When the Nb(Hf) defect in monoclinic hafnium(IV) oxide (charge 0, spin 1/2, about C1 symmetry, nucleus: O with 1 Nb at 2.04 Å and 2 Hf at 2.04 to 2.14 Å, 2.04 Å from the atom with the most spin) is calculated with DFT-HSE06, the ¹⁷O hyperfine coupling (Axx + Ayy + Azz)/3 is 2.46 MHz, the ¹⁷O anisotropic hfi parameter (A∥ − a)/2 is -4.00 MHz, the ¹⁷O quadrupolar coupling constant CQ is -1.49 MHz, the η is 0.89, the net spin within the atom's Voronoi cell is 0.033 electrons and the net p-electron spin within the atom's projector augmented-wave sphere is 0.006 electrons.
We ran PBEsol on HSE06 geometries on the La(Al)-Mg(Al) complex in alpha-aluminum(III) oxide (charge 0, spin 1/2, about C1 symmetry, nucleus: O with 2 Al at 1.87 to 1.92 Å, 1 Mg at 2.00 Å, 1 O at 2.12 Å and 1 La at 2.18 Å, 2.12 Å from the atom with the most spin) and found that its ¹⁷O hyperfine coupling (Axx + Ayy + Azz)/3 is -49.1 MHz, its ¹⁷O anisotropic hfi parameter (A∥ − a)/2 is -57.8 MHz, its ¹⁷O quadrupolar coupling constant CQ is -5.06 MHz and its net spin within the atom's Voronoi cell is 0.349 electrons.